DFT results

At the PBE level, the (1 1 0) face of rock-salt ScS [No. 225] (7.3-Å-thick slab) shows a work function of 3.2 eV.

According to r2SCAN+D3(BJ), a sheet of BiSbSTe2 [R3m] (1 layer) (remark: doubtful: it includes the strain energy of another functional's geometry) has a formation energy of -0.2 eV/atom.

According to LDA, the (1 0 0) face of tetragonal Co-Au-Pb compound CoAuPb₄ [No. 97] (13.8-Å-thick slab) has a mean distance to the nearest neighbour of 2.689 Å, a distance between the film's outermost nuclei of 12.64 Å and a shortest distance between two atoms of 2.602 Å.

According to PBEsol, monoclinic Ru-Au compound Ru₇Au [No. 12] (near pair) has a density of states within about 0.4 eV of the Fermi level of 0.959 states/eV per atom and an interaction energy of the pair (negative for attraction) of -0.263 eV.

At the AM05 level, Se replacing As (Se_{As}) (next to 1 B) in trigonal Al₂BAs₃ [No. 156] (1/12 substitution) (remark: doubtful: it includes the strain energy of another functional's geometry) shows a substitution energy of 0.3 eV.

At the PBE level, the (1 0 0) face of orthorhombic SnSiO₄ [No. 31] (4.4-Å-thick slab) shows an ionization energy of 7.0 eV.

At the PBE+D3(BJ) level, a two-dimensional structure of hexagonal GaS (1L) shows a mean distance to the nearest neighbour of 2.343 Å, a height between the outermost atoms of 4.642 Å and a lattice constant a of 3.587 Å.

At the PBEsol level, the (0 1 0) face of monoclinic indium aluminum arsenide (InAl₃As₄) [No. 8] (10.2-Å-thick slab) shows a mean distance to the nearest neighbour of 2.465 Å, a distance between the film's outermost nuclei of 8.920 Å and a shortest distance between two atoms of 2.417 Å.

According to PBE+D4, a two-dimensional structure of rhombohedral AlCuAsI [No. 160] (4 ML) has a calculated band gap of 0.0 eV.

At the PBE+D3(BJ) level, a two-dimensional structure of tetragonal Al₂SbAs [No. 99] (1L) shows a mean distance to the nearest neighbour of 2.604 Å, a height between the outermost atoms of 3.384 Å and a lattice constant a of 4.066 Å.

According to PBE, Sb replacing Sn (Sb_{Sn}) (site 2 of 2) in trigonal titanium tin selenide (TiSn₃Se₈) [No. 164] (1/9 substitution) (remark: doubtful: it includes the strain energy of another functional's geometry) has a substitution energy of 0.6 eV.

According to PBE+D3(BJ), a neutral Ga vacancy (V_{Ga}) (4-fold site) in tetragonal K-Ga compound K₂Ga₃ [No. 139] (30-atom simulation cell) has a calculated gap between filled and empty levels of 0.000 eV.

At the PBE level, P replacing Te (P_{Te}) (site 1 of 3) in trigonal Cd₄SeTe₃ [No. 156] (1/12 substitution) shows a substitution energy of 1.5 eV.

At the LDA level, a neutral Al vacancy (V_{Al}) (next to 2 As and 2 P) in triclinic Al₅PSbAs₃ [No. 1] (30-atom simulation cell) (remark: doubtful) shows a net spin moment of the cell of 0.379 μB and a largest spin moment on one atom of 0.087 μB.

At the PBEsol level, a neutral Al vacancy (V_{Al}) in tetragonal Ru-Cu-Al compound RuCuAl₄ [No. 123] (24-atom simulation cell) shows a mean outward shift of the defect site's first shell of neighbours of -0.080 Å and a largest shift of a host atom of 0.342 Å.

At the EAM (force field) level, the (10-10) surface of hcp Pd [P63/mmc] (19.2 Å film) shows a surface energy of 1.6 J/m2. When Pd (fcc, Fm-3m) is measured, the mean surface energy is 2.1 J/m².